Calculated properties

When O5 Si1 W1 [Pnma] is calculated with r²SCAN, of the electrons alone, at long wavelengths, the n_max − n_min is 0.165 and the optical index n is 2.033. We ran HSE06, of the electrons alone, at long wavelengths on LaY7O12 [C2/c] and found that its n_max − n_min is 0.002 and its optical index n is 1.894. When BaZrSb2O6 [P-3m1] is calculated with r²SCANh, of the electrons alone, at long wavelengths, the n_max − n_min is 0.093 and the optical index n is 1.910. When Al2 B2 O7 Sr1 [P312] is calculated with r²SCAN, of the electrons alone, at long wavelengths, the n_max − n_min is 0.066 and the optical index n is 1.537. When Ba1 O6 Rb1 Ta1 Ti1 [R3m] is calculated with r²SCAN, of the electrons alone, at long wavelengths, the n_max − n_min is 0.087 and the optical index n is 2.240. When Al2 O13 Si2 Ti3 [P312] is calculated with r²SCAN, of the electrons alone, at long wavelengths, the n_max − n_min is 0.220 and the optical index n is 2.004. When ordered Sr0.75Ca0.25O [Pm-3m] is calculated with r²SCAN, of the electrons alone, at long wavelengths, the n_max − n_min is 0.000 and the optical index n is 1.878. We ran r²SCAN+U, of the electrons alone, at long wavelengths on O7 Ti1 V2 [Pa-3] and found that its n_max − n_min is 0.000 and its optical index n is 2.177. When 15R-ZnS [R3m] is calculated with r²SCANh, of the electrons alone, at long wavelengths, the n_max − n_min is 0.017 and the optical index n is 2.270. Experimentally, ZnS (phase not stated) has a refractive index of 2.4 (at 532 nm). Experimentally, ZnS (wurtzite, P63mc) has a size of the birefringence of 0.02. We ran HSE06, of the electrons alone, at long wavelengths on LuTaO4 [P2/c] and found that its n_max − n_min is 0.080 and its optical index n is 2.016. We ran r²SCAN, of the electrons alone, at long wavelengths on ordered K0.5Na0.5BaMgGaSe4 [P-4] and found that its n_max − n_min is 0.054 and its optical index n is 2.229. When B3 Ca5 F1 O9 [Cm] is calculated with r²SCAN, of the electrons alone, at long wavelengths, the n_max − n_min is 0.052 and the optical index n is 1.669. Experimentally, B3 Ca5 F1 O9 (Cm) has a size of the birefringence of 0.053 (single crystal, at 589 nm).